Crystal	Case	Theory	Remark	d$_{min}$(Cl_ads-Ti_surf) [Å]
atomic Cl adsorbed on fluorinated rutile TiO2(110), with 5.2 terminal F and 5.2 bridging F per nm²	coverage 0.87 per nm²	r2SCAN+rVV10	a self-trapped state could be lower; the gap nearly closes, so it's sensitive to the cell and method; the surface is metastable, as it has a lower form; a bond of the surface opens	2.18